Relaxed structures from a DFT study of interstitial Cl at the perfect screw dislocation in Ge (Fd-3m)

They can include metastable forms and reference structures, such as a clean host or a free molecule. Learned potentials proposed many of the starting structures, and made any amorphous part.

The defect in the dipole's cell (ClGe576, charge -3), relaxed in r2SCAN:
577
Lattice="21.2816 -19.7002 2.0054 20.7081 19.7002 -2.014 0 0 16.0607" pbc="T T T"
Ge 30.172 10.26 -1.006
Ge 27.841 9.483 -0.764
Ge 13.863 6.9 -0.653
Ge 13.872 9.359 -0.715
Ge 25.518 6.21 -0.568
Ge 16.188 10.206 -0.578
Ge 23.174 10.292 -0.565
Ge 25.49 13.599 -0.605
Ge 18.552 6.135 -0.485
Ge 20.864 6.985 -0.474
Ge 20.858 9.445 -0.515
Ge 16.187 12.667 -0.548
Ge 23.171 12.753 -0.513
Ge 18.501 13.511 -0.467
Ge 18.581 3.679 -0.335
Ge 18.476 15.969 -0.328
Ge 20.781 16.826 -0.309
Ge 20.716 19.281 -0.06
Ge 16.444 0.375 -0.03
Ge 40.802 0.404 0.001
Ge 14.189 -0.484 0.063
Ge 5.84 0.484 0.099
Ge 25.754 -3.657 0.398
Ge 14.12 -2.944 0.371
Ge 5.709 2.93 0.372
Ge 36.063 3.618 0.361
Ge 33.746 2.75 0.491
Ge 28.077 -2.822 0.571
Ge 8.041 3.673 0.616
Ge 11.826 -6.295 0.74
Ge 11.841 -3.875 0.652
Ge 8.046 6.152 0.73
Ge 30.458 -6.965 0.893
Ge 31.356 6.969 0.874
Ge 30.463 -9.433 0.963
Ge 10.36 9.416 1.015
Ge 31.355 9.429 0.95
Ge 9.471 -6.982 1.08
Ge 10.362 6.952 1.09
Ge 32.763 -6.131 1.24
Ge 29.013 6.233 1.211
Ge 12.694 10.198 1.241
Ge 28.975 3.789 1.302
Ge 26.673 10.3 1.287
Ge 26.677 12.767 1.349
Ge 32.752 -3.634 1.37
Ge 7.068 -2.764 1.438
Ge 12.751 2.788 1.403
Ge 15.05 6.098 1.402
Ge 17.364 9.399 1.444
Ge 24.348 9.48 1.425
Ge 15.011 13.488 1.444
Ge 22.038 6.171 1.541
Ge 17.368 6.941 1.494
Ge 24.351 7.022 1.453
Ge 19.679 10.245 1.491
Ge 19.673 12.704 1.532
Ge 21.985 13.552 1.518
Ge 4.757 -3.633 1.572
Ge 35.099 -2.934 1.586
Cl 30.903 0.002 1.609
Ge 26.681 2.942 1.584
Ge 15.067 3.637 1.561
Ge 10.757 -0.571 1.675
Ge 19.756 2.857 1.706
Ge 22.059 3.711 1.684
Ge 21.955 16.008 1.666
Ge 34.918 -0.49 1.835
Ge 26.696 0.497 1.901
Ge 17.538 -0.456 2.037
Ge 24.426 -0.395 1.993
Ge 2.29 0.443 1.985
Ge 12.973 0.367 1.98
Ge 19.836 0.404 1.983
Ge 37.256 0.372 1.975
Ge 6.97 -0.338 2.131
Ge 20.039 -16.84 2.261
Ge 22.342 -15.983 2.283
Ge 22.239 -3.693 2.296
Ge 17.595 -2.913 2.268
Ge 24.548 -2.846 2.343
Ge 37.245 2.823 2.326
Ge 22.318 -13.525 2.425
Ge 19.957 -6.999 2.432
Ge 22.272 -6.152 2.448
Ge 15.29 -3.761 2.379
Ge 4.539 3.747 2.384
Ge 17.651 -12.767 2.466
Ge 24.632 -12.681 2.51
Ge 17.647 -10.305 2.519
Ge 24.632 -10.221 2.542
Ge 19.964 -9.459 2.473
Ge 15.301 -6.217 2.521
Ge 15.33 -13.612 2.554
Ge 26.957 -6.916 2.626
Ge 10.628 -2.9 2.598
Ge 32.553 3.639 2.647
Ge 12.983 -9.502 2.725
Ge 26.949 -9.375 2.685
Ge 12.987 -7.05 2.735
Ge 29.312 -3.646 2.727
Ge 9.2 3.011 2.748
Ge 29.297 -6.12 2.847
Ge 32.538 6.108 2.811
Ge 9.102 0.6 3.046
Ge 30.174 10.27 3.012
Ge 33.977 -7.043 3.236
Ge 8.301 -6.12 3.156
Ge 11.546 6.107 3.166
Ge 8.321 -3.649 3.289
Ge 30.202 3.078 3.289
Ge 11.547 3.64 3.317
Ge 27.844 7.014 3.274
Ge 13.868 9.391 3.298
Ge 27.846 9.479 3.266
Ge 13.87 6.926 3.363
Ge 16.191 10.212 3.434
Ge 23.168 10.285 3.447
Ge 25.483 13.587 3.396
Ge 31.601 -2.878 3.456
Ge 18.543 6.128 3.527
Ge 25.518 6.21 3.455
Ge 20.857 6.978 3.537
Ge 20.853 9.438 3.496
Ge 16.186 12.67 3.46
Ge 23.167 12.744 3.498
Ge 18.498 13.518 3.545
Ge 36.279 -3.753 3.59
Ge 3.548 -2.833 3.637
Ge 16.26 2.815 3.627
Ge 25.523 3.755 3.597
Ge 38.586 -2.909 3.699
Ge 29.999 0.698 3.721
Ge 23.225 2.895 3.714
Ge 18.57 3.669 3.675
Ge 18.478 15.977 3.684
Ge 20.781 16.829 3.706
Ge 38.522 -0.45 3.919
Ge 3.385 -0.388 3.98
Ge 21.008 -0.422 4.012
Ge 27.832 -0.403 3.953
Ge 16.304 0.367 3.99
Ge 23.294 0.439 3.98
Ge 33.935 0.376 4.013
Ge 40.828 0.404 3.978
Ge 20.702 19.282 3.972
Ge 13.988 -0.5 4.112
Ge 5.64 0.468 4.077
Ge 23.52 -16.804 4.264
Ge 18.853 -16.032 4.298
Ge 18.764 -3.732 4.292
Ge 21.067 -2.876 4.272
Ge 21.143 -12.723 4.442
Ge 18.789 -6.19 4.433
Ge 25.732 -3.653 4.423
Ge 14.119 -2.945 4.385
Ge 5.708 2.928 4.386
Ge 36.066 3.639 4.402
Ge 18.827 -13.572 4.451
Ge 25.805 -13.498 4.521
Ge 21.137 -10.263 4.483
Ge 16.478 -9.492 4.543
Ge 23.454 -9.42 4.533
Ge 16.475 -7.034 4.516
Ge 23.448 -6.959 4.484
Ge 14.161 -12.792 4.617
Ge 25.766 -6.117 4.588
Ge 11.787 -3.688 4.629
Ge 28.05 -2.817 4.603
Ge 31.795 -0.617 4.649
Ge 33.75 2.795 4.57
Ge 28.127 -12.684 4.693
Ge 14.163 -10.336 4.683
Ge 28.13 -10.227 4.709
Ge 11.781 -6.167 4.742
Ge 7.986 3.859 4.67
Ge 8.001 6.278 4.76
Ge 30.471 -6.996 4.914
Ge 31.355 6.958 4.89
Ge 30.462 -9.453 4.977
Ge 10.367 9.417 5.034
Ge 31.353 9.422 4.962
Ge 9.465 -6.967 5.105
Ge 10.358 6.961 5.101
Ge 32.827 -6.308 5.244
Ge 29.026 6.196 5.262
Ge 12.701 10.188 5.287
Ge 26.656 10.318 5.294
Ge 32.851 -3.887 5.361
Ge 7.075 -2.804 5.419
Ge 12.759 2.75 5.45
Ge 28.999 3.732 5.393
Ge 15.047 6.085 5.414
Ge 24.34 9.479 5.44
Ge 26.66 12.776 5.364
Ge 17.365 6.935 5.509
Ge 24.341 7.021 5.469
Ge 17.363 9.397 5.457
Ge 19.679 10.245 5.503
Ge 19.676 12.706 5.542
Ge 15.026 13.474 5.468
Ge 21.99 13.557 5.53
Ge 4.76 -3.652 5.573
Ge 35.126 -2.943 5.611
Ge 26.682 2.934 5.613
Ge 15.072 3.618 5.58
Ge 22.03 6.173 5.554
Ge 9.069 0.555 5.69
Ge 19.746 2.858 5.717
Ge 22.049 3.715 5.697
Ge 21.964 16.016 5.678
Ge 35.198 -0.479 5.903
Ge 26.743 0.489 5.945
Ge 17.536 -0.458 5.999
Ge 6.853 -0.383 5.996
Ge 24.454 -0.392 6.028
Ge 2.291 0.441 6.047
Ge 19.819 0.403 5.966
Ge 37.453 0.377 6
Ge 12.857 0.324 6.143
Ge 20.042 -16.844 6.267
Ge 22.347 -15.993 6.292
Ge 22.236 -3.691 6.318
Ge 17.587 -2.913 6.275
Ge 37.281 2.822 6.338
Ge 22.323 -13.534 6.437
Ge 15.285 -3.765 6.398
Ge 24.543 -2.842 6.371
Ge 4.537 3.744 6.394
Ge 17.655 -12.758 6.486
Ge 24.637 -12.689 6.525
Ge 17.649 -10.299 6.537
Ge 19.965 -9.456 6.491
Ge 19.957 -6.997 6.453
Ge 15.301 -6.221 6.528
Ge 22.271 -6.15 6.467
Ge 15.337 -13.601 6.587
Ge 24.63 -10.233 6.556
Ge 26.952 -6.957 6.635
Ge 9.198 2.881 6.615
Ge 12.976 -9.498 6.71
Ge 26.956 -9.421 6.694
Ge 12.979 -7.038 6.698
Ge 29.294 -3.696 6.72
Ge 32.504 3.631 6.698
Ge 10.627 -3.023 6.759
Ge 32.522 6.106 6.836
Ge 29.282 -6.156 6.855
Ge 30.169 10.264 7.024
Ge 10.726 -0.614 7.06
Ge 8.279 -6.117 7.178
Ge 31.8 -0.691 7.171
Ge 11.527 6.098 7.176
Ge 33.993 -7.061 7.306
Ge 8.281 -3.652 7.335
Ge 31.644 -3.105 7.322
Ge 11.506 3.629 7.303
Ge 27.819 7.058 7.264
Ge 13.878 9.348 7.316
Ge 27.831 9.504 7.264
Ge 30.196 2.883 7.383
Ge 13.866 6.893 7.377
Ge 25.486 13.603 7.42
Ge 18.548 6.137 7.544
Ge 25.511 6.21 7.468
Ge 20.854 9.446 7.513
Ge 16.192 10.199 7.452
Ge 23.169 10.295 7.463
Ge 16.195 12.658 7.481
Ge 23.167 12.756 7.516
Ge 36.303 -3.771 7.603
Ge 3.567 -2.834 7.642
Ge 25.514 3.753 7.616
Ge 20.86 6.987 7.554
Ge 18.506 13.507 7.563
Ge 38.6 -2.914 7.724
Ge 16.274 2.825 7.653
Ge 23.212 2.898 7.726
Ge 18.577 3.68 7.693
Ge 18.488 15.965 7.703
Ge 20.789 16.825 7.721
Ge 33.931 0.322 7.896
Ge 38.565 -0.459 7.985
Ge 3.523 -0.385 8.003
Ge 20.956 -0.422 8.018
Ge 27.841 -0.402 8.015
Ge 16.441 0.377 7.996
Ge 23.246 0.441 7.975
Ge 40.837 0.407 8.018
Ge 20.728 19.28 7.97
Ge 14.186 -0.482 8.091
Ge 5.837 0.484 8.127
Ge 23.515 -16.802 8.286
Ge 18.875 -16.022 8.312
Ge 18.752 -3.728 8.307
Ge 21.054 -2.876 8.287
Ge 30.052 0.555 8.331
Ge 18.778 -6.188 8.449
Ge 25.746 -3.664 8.431
Ge 14.118 -2.942 8.4
Ge 5.707 2.928 8.401
Ge 36.076 3.622 8.404
Ge 18.84 -13.565 8.465
Ge 25.808 -13.5 8.544
Ge 21.152 -12.719 8.453
Ge 21.142 -10.262 8.496
Ge 23.457 -9.419 8.547
Ge 16.464 -7.034 8.533
Ge 23.45 -6.962 8.498
Ge 33.766 2.75 8.55
Ge 14.146 -12.779 8.636
Ge 16.472 -9.493 8.561
Ge 25.769 -6.126 8.595
Ge 28.061 -2.819 8.605
Ge 8.039 3.67 8.646
Ge 14.145 -10.31 8.697
Ge 11.84 -3.873 8.681
Ge 28.121 -12.667 8.76
Ge 28.128 -10.216 8.755
Ge 11.825 -6.293 8.77
Ge 8.045 6.147 8.761
Ge 30.472 -6.994 8.927
Ge 31.35 6.976 8.907
Ge 30.466 -9.454 8.997
Ge 10.364 9.405 9.05
Ge 31.355 9.435 8.979
Ge 9.469 -6.979 9.109
Ge 10.362 6.944 9.124
Ge 28.995 6.282 9.241
Ge 32.804 -6.235 9.277
Ge 28.979 3.858 9.328
Ge 12.704 10.166 9.285
Ge 26.664 10.319 9.315
Ge 32.833 -3.781 9.394
Ge 12.75 2.789 9.436
Ge 15.05 6.101 9.437
Ge 26.672 12.78 9.377
Ge 7.064 -2.76 9.465
Ge 17.368 6.941 9.527
Ge 24.342 7.029 9.482
Ge 17.364 9.399 9.478
Ge 24.343 9.487 9.454
Ge 19.678 10.246 9.523
Ge 15.024 13.467 9.48
Ge 4.753 -3.63 9.6
Ge 35.142 -2.963 9.618
Ge 26.698 2.929 9.614
Ge 15.065 3.639 9.595
Ge 22.031 6.176 9.571
Ge 19.672 12.704 9.567
Ge 21.984 13.553 9.551
Ge 10.756 -0.569 9.704
Ge 19.747 2.86 9.738
Ge 22.048 3.716 9.715
Ge 21.953 16.01 9.701
Ge 35.087 -0.513 9.877
Ge 26.633 0.467 9.929
Ge 24.374 -0.395 10.024
Ge 2.298 0.443 10.016
Ge 12.973 0.368 10.012
Ge 19.816 0.406 10.015
Ge 37.371 0.371 10.001
Ge 17.523 -0.455 10.068
Ge 6.965 -0.336 10.162
Ge 20.05 -16.839 10.286
Ge 22.35 -15.981 10.311
Ge 22.233 -3.697 10.328
Ge 17.59 -2.912 10.3
Ge 15.286 -3.759 10.41
Ge 24.537 -2.844 10.37
Ge 37.277 2.823 10.354
Ge 4.542 3.748 10.414
Ge 22.322 -13.523 10.454
Ge 17.657 -12.765 10.498
Ge 24.635 -12.681 10.539
Ge 19.965 -9.459 10.503
Ge 19.955 -7 10.463
Ge 22.268 -6.154 10.478
Ge 15.338 -13.61 10.589
Ge 17.649 -10.304 10.55
Ge 24.634 -10.222 10.571
Ge 15.299 -6.215 10.551
Ge 10.626 -2.897 10.627
Ge 26.951 -9.38 10.714
Ge 26.959 -6.923 10.652
Ge 29.318 -3.662 10.727
Ge 32.548 3.652 10.673
Ge 12.983 -9.497 10.755
Ge 12.986 -7.047 10.765
Ge 9.199 3.011 10.778
Ge 32.543 6.116 10.837
Ge 29.298 -6.131 10.864
Ge 30.087 0.61 10.944
Ge 30.174 10.278 11.04
Ge 9.098 0.601 11.075
Ge 8.298 -6.114 11.185
Ge 30.204 3.022 11.249
Ge 11.547 6.105 11.2
Ge 33.999 -7.089 11.287
Ge 8.318 -3.644 11.316
Ge 27.827 7.055 11.293
Ge 13.869 9.388 11.348
Ge 27.838 9.507 11.293
Ge 31.649 -2.969 11.369
Ge 11.546 3.639 11.352
Ge 13.87 6.923 11.406
Ge 25.484 13.589 11.431
Ge 25.514 6.217 11.48
Ge 20.853 9.439 11.529
Ge 16.192 10.209 11.472
Ge 23.168 10.288 11.479
Ge 16.186 12.666 11.503
Ge 23.166 12.747 11.53
Ge 36.301 -3.778 11.624
Ge 25.521 3.761 11.607
Ge 18.542 6.13 11.56
Ge 20.856 6.98 11.57
Ge 18.498 13.516 11.584
Ge 38.601 -2.918 11.734
Ge 3.547 -2.833 11.67
Ge 16.258 2.817 11.661
Ge 23.222 2.901 11.739
Ge 18.567 3.671 11.709
Ge 18.475 15.976 11.728
Ge 20.778 16.829 11.745
Ge 27.96 -0.344 11.878
Ge 34.045 0.375 11.948
Ge 38.565 -0.459 11.966
Ge 3.382 -0.388 12.017
Ge 20.985 -0.421 12.044
Ge 16.301 0.369 12.026
Ge 23.26 0.445 12.004
Ge 40.856 0.403 12.019
Ge 20.699 19.282 12.023
Ge 31.846 -0.617 12.11
Ge 13.986 -0.499 12.145
Ge 5.638 0.471 12.111
Ge 23.523 -16.804 12.294
Ge 18.875 -16.026 12.327
Ge 18.762 -3.732 12.323
Ge 21.064 -2.874 12.302
Ge 25.75 -3.637 12.438
Ge 14.117 -2.944 12.417
Ge 5.707 2.931 12.419
Ge 36.087 3.643 12.421
Ge 18.838 -13.567 12.482
Ge 21.151 -12.717 12.472
Ge 21.143 -10.257 12.513
Ge 16.476 -7.031 12.546
Ge 23.456 -6.952 12.511
Ge 18.789 -6.189 12.464
Ge 25.806 -13.498 12.552
Ge 14.165 -12.785 12.645
Ge 16.48 -9.489 12.574
Ge 23.461 -9.413 12.562
Ge 25.775 -6.105 12.61
Ge 28.065 -2.769 12.579
Ge 33.782 2.785 12.561
Ge 28.128 -12.685 12.723
Ge 14.165 -10.33 12.712
Ge 28.131 -10.228 12.738
Ge 11.785 -3.685 12.659
Ge 7.986 3.861 12.701
Ge 11.78 -6.163 12.771
Ge 8.001 6.281 12.792
Ge 30.466 -6.995 12.938
Ge 31.357 6.972 12.907
Ge 30.461 -9.452 13.005
Ge 31.355 9.431 12.988
Ge 9.464 -6.96 13.133
Ge 10.357 6.968 13.132
Ge 10.364 9.426 13.066
Ge 29.024 6.212 13.245
Ge 32.824 -6.312 13.267
Ge 28.997 3.755 13.319
Ge 12.691 10.213 13.327
Ge 26.659 10.318 13.335
Ge 32.838 -3.894 13.356
Ge 7.074 -2.802 13.45
Ge 26.662 12.775 13.4
Ge 12.761 2.748 13.481
Ge 15.049 6.083 13.451
Ge 17.366 6.935 13.545
Ge 24.343 7.024 13.497
Ge 17.365 9.397 13.494
Ge 24.343 9.481 13.471
Ge 19.681 10.245 13.538
Ge 15.013 13.483 13.502
Ge 4.759 -3.651 13.607
Ge 35.117 -2.956 13.621
Ge 26.689 2.946 13.617
Ge 15.073 3.616 13.616
Ge 22.032 6.175 13.586
Ge 19.677 12.705 13.578
Ge 21.992 13.557 13.564
Ge 9.07 0.555 13.721
Ge 19.749 2.859 13.749
Ge 22.051 3.716 13.726
Ge 21.964 16.016 13.713
Ge 35.195 -0.494 13.901
Ge 26.765 0.496 13.87
Ge 17.537 -0.457 14.035
Ge 6.854 -0.381 14.028
Ge 24.47 -0.387 14.011
Ge 19.82 0.405 14.006
Ge 37.448 0.372 14.024
Ge 2.29 0.44 14.089
Ge 12.858 0.323 14.178
Ge 20.053 -16.843 14.3
Ge 22.354 -15.99 14.324
Ge 22.246 -3.685 14.343
Ge 17.588 -2.912 14.306
Ge 15.286 -3.764 14.429
Ge 24.558 -2.835 14.389
Ge 37.284 2.818 14.364
Ge 4.538 3.748 14.428
Ge 22.328 -13.531 14.469
Ge 17.661 -12.754 14.514
Ge 19.97 -9.451 14.521
Ge 19.962 -6.992 14.482
Ge 22.277 -6.145 14.495
Ge 15.344 -13.595 14.611
Ge 24.641 -12.685 14.555
Ge 17.654 -10.294 14.566
Ge 24.633 -10.228 14.586
Ge 15.303 -6.219 14.559
Ge 31.777 -0.646 14.634
Ge 9.199 2.883 14.646
Ge 12.979 -9.492 14.738
Ge 26.958 -9.414 14.722
Ge 12.98 -7.034 14.727
Ge 26.954 -6.949 14.659
Ge 29.27 -3.667 14.706
Ge 32.541 3.666 14.679
Ge 10.628 -3.023 14.791
Ge 29.277 -6.134 14.872
Ge 32.53 6.13 14.852
Ge 10.727 -0.614 15.092
Ge 8.281 -6.118 15.211
Ge 11.527 6.101 15.205
Ge 31.604 -3.006 15.253
Ge 30.202 3.024 15.309
Ge 11.508 3.631 15.331
Ge 27.836 7.028 15.289
Ge 33.97 -7.025 15.35
Ge 8.281 -3.652 15.364
Ge 36.273 -3.761 15.637
Ge 29.931 0.604 15.557
Ge 25.521 3.755 15.627
Ge 3.568 -2.835 15.677
Ge 16.279 2.821 15.685
Ge 38.576 -2.91 15.759
Ge 33.824 0.336 15.809
Ge 23.222 2.896 15.751
Ge 38.515 -0.456 16.036
Ge 3.525 -0.386 16.04
Ge 20.987 -0.419 16.046
Ge 27.778 -0.421 15.979
Ge 23.292 0.439 15.995
Ge 23.515 -16.801 16.321
Ge 18.876 -16.023 16.341
Ge 18.76 -3.725 16.335
Ge 21.064 -2.872 16.315
Ge 18.839 -13.566 16.494
Ge 21.151 -12.718 16.483
Ge 21.143 -10.26 16.527
Ge 23.454 -6.957 16.528
Ge 18.783 -6.184 16.478
Ge 25.809 -13.495 16.576
Ge 16.476 -9.487 16.589
Ge 23.459 -9.416 16.577
Ge 16.469 -7.03 16.563
Ge 25.774 -6.12 16.623
Ge 14.153 -12.766 16.659
Ge 14.15 -10.301 16.724
Ge 28.122 -12.66 16.791
Ge 28.127 -10.206 16.785
